[r2SCAN+rVV10] DMATMS/Nb(110) adsorption system with a bare substrate surface, coverage 0.81 per nm², intact: shortest bond from adsorbate N to surface Nb = 2.46 angstrom, maximum change in Si–N bond length upon adsorption = 0.081 angstrom, maximum change in C–N bond length upon adsorption = 0.037 angstrom, maximum change in C–H bond length upon adsorption = 0.016 angstrom